Simulation summary

Q: What does rev-vdW-DF2 give for substitutional Mg replacing one Si atom in the outermost plane of the Si-terminated C49-TiSi2(021) surface (axis setting a < c < b) (remark: the real surface would probably be partly covered by its own adatoms; metastable, as the impurity lies lower away from the site)?
A: The Δz of Mg from the topmost clean-surface atoms (positive outward) is 0.58 Å, the off-site displacement of Mg is 0.63 Å, the nearest-neighbor Mg–Si distance is 2.76 Å, the nearest-neighbor Mg–Ti distance is 3.01 Å, the AIM atomic charge q_Mg is 0.94 e and the largest shift in a host atom's position is 0.18 Å.

Task: estimate the rev-vdW-DF2 result for Mg in place of one Si atom 3.4 Å below the Si/Ti-terminated TiSi(210) surface (axes b < c < a).
Answer: Δz of Mg from the topmost clean-surface atoms (positive outward) -3.30 Å, off-site displacement of Mg 0.17 Å, nearest-neighbor Mg–Si distance 2.48 Å, nearest-neighbor Mg–Ti distance 2.62 Å, AIM atomic charge q_Mg 1.11 e and largest shift in a host atom's position 0.25 Å